Computed values

hexagonal SiGe in P-6m2 (-1.6% uniaxial strain along [11-20]) was studied in GFN1-xTB (tight binding), where its lowest optical-branch frequency at the BZ center (negative for an imaginary mode) equals 46.65 1/cm.

Within PBEsol, trigonal TiSiC2 in P3m1 (+0.75% biaxial strain in the (0001) plane) is found to have a lowest optical-branch frequency at the BZ center (negative for an imaginary mode) of 205.3 1/cm.

Within PBE, trigonal AlGaIn2Sb4 in P3m1 is found to have a lowest optical-branch frequency at the BZ center (negative for an imaginary mode) of 28.84 1/cm.

Within PBE, tetragonal TiSiO4 in P-421m (on the lattice of GeSiO4) is found to have a lowest optical-branch frequency at the BZ center (negative for an imaginary mode) of 82.34 1/cm, an ε_∞ (isotropic average) of 5.761 and a long-wavelength refractive index n_∞ averaged over polarisation directions of 2.400.